Simulation summary

Compound, Space group, Case, Functional, Remark, Isotropic ³³S hyperfine coupling a [MHz], Axial ³³S hyperfine coupling b (A∥ = a + 2b) [MHz]
zinc-blende gallium monophosphide, -, "S_P-S_P, charge +1, spin 1/2, about C2v symmetry, nucleus: S with 4 Ga at 2.38 to 2.53 Å, part of the defect, 2.53 Å from the atom with the most spin, mean of 2 alike", DD-PBE0 on HSE06 geometries, this charge is never the stable one; the isotropic part lacks core polarization, 113, 5.90
α-quartz silicon(IV) oxide, "P3221, trigonal", "C_Si-S_O, charge +1, spin 1/2, about C1 symmetry, nucleus: S with 1 Si at 2.09 Å, part of the defect and with the most spin", DD-PBE0 on HSE06 geometries, the isotropic part lacks core polarization, 13.3, 84.2
elemental silicon-I, -, "S_Si-F_i, charge 0, spin 1/2, about Cs symmetry, nucleus: S with 3 Si at 2.31 Å and 1 F at 2.47 Å, part of the defect, 2.31 Å from the atom with the most spin", r2SCAN on HSE06 geometries, probably depends on the cell's size; sensitive to the k-mesh; the isotropic part lacks core polarization, 99.7, 3.63
monoclinic hafnium(IV) oxide, "P21/c, monoclinic", "S_O-Ti_Hf, charge -2, spin 1, on the O site with 3 Hf at a mean 2.08 Å, about C1 symmetry, nucleus: S with 1 Ti at 2.33 Å and 3 Hf at 2.36 to 3.07 Å, part of the defect, 2.33 Å from the atom with the most spin", HSE06, the isotropic part lacks core polarization, -5.98, 0.24
diamond (carbon), -, "S_C-Si_C, charge -1, spin 1/2, about Cs symmetry, nucleus: S with 3 C at 1.72 to 1.97 Å and 1 Si at 1.93 Å, part of the defect, 1.97 Å from the atom with the most spin", DD-PBE0 on HSE06 geometries, the isotropic part lacks core polarization, 147, 23.5
c-boron nitride, -, "C_N-S_N, charge +1, spin 1/2, about Cs symmetry, nucleus: S with 4 B at 1.79 to 1.81 Å, part of the defect, 2.5 Å from the atom with the most spin", DD-PBE0 on HSE06 geometries, the isotropic part lacks core polarization, 28.6, 12.7
4H-carborundum, -, "Mg_Si-S_C, 4H polytype, charge +1, spin 1/2, on the quasi-cubic site of C and the quasi-cubic site of Si, about C1 symmetry, nucleus: S with 3 Si at 2.16 to 2.17 Å and 1 Mg at 2.36 Å, part of the defect, 3.29 Å from the atom with the most spin", DD-PBE0 on HSE06 geometries, the isotropic part lacks core polarization, -3.55, 0.52
zinc-blende SiGe, F-43m, "S on Si's site, an ordered alloy, charge +1, spin 1/2, about Td symmetry, nucleus: S with 4 Ge at 2.51 Å, part of the defect, 2.51 Å from the atom with the most spin", r2SCAN on HSE06 geometries, the isotropic part lacks core polarization, 360, 0.00
wurtzite ZnO, P63mc, "S on O's site next to a vacancy of Zn, charge -1, spin 1/2, about Cs symmetry, nucleus: S with 3 Zn at 2.30 to 2.31 Å, part of the defect and with the most spin", PBEsol on HSE06 geometries, this charge is never the stable one; the isotropic part lacks core polarization, 63.9, 36.6